DFT results

O on N's site next to interstitial H in β-Si3N4 (space group P63/m) (on the N site with 3 Si neighbours at a mean 1.74 Å, net spin 1 μB at charge -1 and 0 μB at charge -2, in a metastable form at charge -1) was studied in DD-r2SCAN + one-dimensional multiphonon theory with HSE06 coupling (remark: one charge is never the lowest (negative U); it has rearranged away from the named sites; the pair isn't bound at some charges; one vibration describes it poorly; such values missed their lab check badly, and real capture can be far faster), where its direct multiphonon capture cross-section at 300 K (electron capture at charge -1) equals 7.1e-17 cm².

A H–N defect pair (Hᵢ–N_{O}) in InGaZnO₄ (IGZO) (space group P2/m) (ordered cation arrangement, at the O site with 2 Ga and 2 Zn nearest neighbours, mean distance 2.03 Å, net magnetization 1 μB in charge state +3 and 0 μB in charge state +2, metastable structure in charge state +2) was studied in HSE06 + one-dimensional multiphonon theory (remark: one charge is never the lowest (negative U); the pair isn't bound at some charges; other routes probably dominate; depends on where the coupling is taken; such values missed their lab check badly, and real capture can be far faster), where its direct multiphonon capture cross-section at 300 K (electron capture at charge +3) equals 1.3e-15 cm², its direct multiphonon capture cross-section at 150 K (electron capture at charge +3) equals 1.5e-15 cm², its direct multiphonon capture cross-section at 450 K (electron capture at charge +3) equals 1.2e-15 cm², its direct multiphonon capture coefficient at 300 K (electron capture at charge +3) equals 3.1e-08 cm³/s and its activation energy of the capture cross-section near 300 K (electron capture at charge +3) equals 0.00 eV.

Within HSE06 + one-dimensional multiphonon theory, a H–Al defect pair (Hᵢ–Al_{Si}) in low quartz (silicon dioxide) (M_tot = 1 μ_B at q = -1, M_tot = 0 μ_B at q = -2) (remark: one charge is never the lowest (negative U); the pair isn't bound at some charges; one vibration describes it poorly; the repulsion is overstated; depends on where the coupling is taken; such values missed their lab check badly, and real capture can be far faster) is found to have a direct multiphonon capture cross-section at 300 K (electron capture at charge -1) of 2.5e-19 cm², a direct multiphonon capture cross-section at 150 K (electron capture at charge -1) of 2.8e-21 cm², a direct multiphonon capture cross-section at 450 K (electron capture at charge -1) of 2.5e-18 cm², a direct multiphonon capture coefficient at 300 K (electron capture at charge -1) of 4.2e-12 cm³/s and an activation energy of the capture cross-section near 300 K (electron capture at charge -1) of 0.16 eV.

A Ga–Ga defect pair (Ga_{Si}–Ga_{Si}) in diamond cubic silicon (space group Fd3̄m) (M_tot = 1 μ_B at q = -1, M_tot = 0 μ_B at q = -2) was studied in HISS + one-dimensional multiphonon theory with HSE06 coupling (remark: the pair isn't bound at some charges; other routes probably dominate; such values missed their lab check badly, and real capture can be far faster), where its direct multiphonon capture cross-section at 300 K (electron capture at charge -1) equals 1.5e-19 cm².

Within HISS + one-dimensional multiphonon theory with HSE06 coupling, a vacancy–Ca defect pair (V_{Ga}–Ca_{Ga}) in wurtzite gallium(III) nitride (space group P6₃mc) (M_tot = 0 μ_B at q = 0, M_tot = 1 μ_B at q = -1) (remark: a lower electronic state was found; from an extrapolated curve; other routes probably dominate; such values missed their lab check badly, and real capture can be far faster) is found to have a direct multiphonon capture cross-section at 300 K (hole capture at charge -1) of 5.8e-17 cm².

Within DD-r2SCAN + one-dimensional multiphonon theory with HSE06 coupling, Ti at the Al position in rhombohedral LAO (space group R3̄c) (M_tot = 0 μ_B at q = +1, M_tot = 1 μ_B at q = 0) (remark: from an extrapolated curve; other routes probably dominate; depends on where the coupling is taken; such values missed their lab check badly, and real capture can be far faster) is found to have a direct multiphonon capture cross-section at 300 K (electron capture at charge +1) of 1.1e-17 cm².

Within DD-r2SCAN + one-dimensional multiphonon theory with HSE06 coupling, Zn at the Si position in 3C-silicon carbide (M_tot = 1 μ_B at q = -1, M_tot = 0 μ_B at q = -2) (remark: such values missed their lab check badly, and real capture can be far faster) is found to have a direct multiphonon capture cross-section at 300 K (electron capture at charge -1) of 8.2e-20 cm².

F at the O position in C-type yttria (overall spin moment 1 μB when the defect charge is 0, 0 μB when it is -1, metastable arrangement when it is -1) was studied in DD-r2SCAN + one-dimensional multiphonon theory with HSE06 coupling (remark: a lower electronic state was found; such values missed their lab check badly, and real capture can be far faster), where its direct multiphonon capture cross-section at 300 K (electron capture at charge 0) equals 2.4e-14 cm².

Within HSE06 + one-dimensional multiphonon theory, As on O's site in wurtzite ZnO (space group P63mc) (net spin 1 μB at charge +4 and 0 μB at charge +3) (remark: it has rearranged away from the named sites; one charge is never the lowest (negative U); the same atoms are lower as another defect; an unsure charge correction; the repulsion is overstated; such values missed their lab check badly, and real capture can be far faster) is found to have a direct multiphonon capture cross-section at 300 K (hole capture at charge +3) of 9.2e-24 cm², a direct multiphonon capture cross-section at 450 K (hole capture at charge +3) of 1.4e-22 cm², a direct multiphonon capture coefficient at 300 K (hole capture at charge +3) of 8.3e-17 cm³/s and an activation energy of the capture cross-section near 300 K (hole capture at charge +3) of 0.19 eV.

A vacancy of As next to interstitial H in zinc-blende GaAs (space group F-43m) (net spin 1 μB at charge -1 and 0 μB at charge -2) was studied in DD-r2SCAN + one-dimensional multiphonon theory with HSE06 coupling (remark: one charge is never the lowest (negative U); the same atoms are lower as another defect; one vibration describes it poorly; such values missed their lab check badly, and real capture can be far faster), where its direct multiphonon capture cross-section at 300 K (electron capture at charge -1) equals 5.1e-19 cm².

Cr at the Sn position in rutile stannic oxide (M_tot = 2 μ_B at q = 0, M_tot = 3 μ_B at q = -1) was studied in DD-r2SCAN + one-dimensional multiphonon theory with HSE06 coupling (remark: from an extrapolated curve; other routes probably dominate; such values missed their lab check badly, and real capture can be far faster), where its direct multiphonon capture cross-section at 300 K (hole capture at charge -1) equals 6.5e-16 cm².

An O–H defect pair (Oᵢ–Hᵢ) in bixbyite indium(III) oxide (overall spin moment 1 μB when the defect charge is +2, 0 μB when it is +1, metastable arrangement when it is +1) was studied in HSE06 + one-dimensional multiphonon theory (remark: the pair isn't bound at some charges; the host also self-traps holes; from an extrapolated curve; the repulsion is overstated; such values missed their lab check badly, and real capture can be far faster), where its direct multiphonon capture cross-section at 300 K (hole capture at charge +1) equals 3.1e-21 cm², its direct multiphonon capture cross-section at 150 K (hole capture at charge +1) equals 3.2e-23 cm², its direct multiphonon capture cross-section at 450 K (hole capture at charge +1) equals 2.8e-20 cm², its direct multiphonon capture coefficient at 300 K (hole capture at charge +1) equals 1.6e-14 cm³/s and its activation energy of the capture cross-section near 300 K (hole capture at charge +1) equals 0.15 eV.